{"compound": "cassiterite (SnO2)", "system": "rhodium atom occupying a tin lattice site, charge 0, spin 1/2, about D2h symmetry, nucleus: Sn with 6 O at 2.05 to 2.10 Å, 3.7 Å from the atom with the most spin, mean of 4 alike", "method": "r²SCAN on HSE06 geometries", "remark": "the isotropic part lacks core polarization", "Fermi contact term of the ¹¹⁹Sn hyperfine interaction [MHz]": 47.9, "¹¹⁹Sn dipolar hyperfine coupling T (A∥ = a_iso + 2T) [MHz]": 1.12}
{"compound": "monoclinic HfO2", "system": "pair made of a tin atom occupying a hafnium lattice site and a zirconium atom occupying a hafnium lattice site, charge -1, spin 1/2, about C1 symmetry, nucleus: Sn with 6 O at 2.07 to 2.36 Å, part of the defect and with the most spin", "method": "HSE06 hybrid DFT", "remark": "this charge is never the stable one; the isotropic part lacks core polarization", "Fermi contact term of the ¹¹⁹Sn hyperfine interaction [MHz]": -25692, "¹¹⁹Sn dipolar hyperfine coupling T (A∥ = a_iso + 2T) [MHz]": -68.9}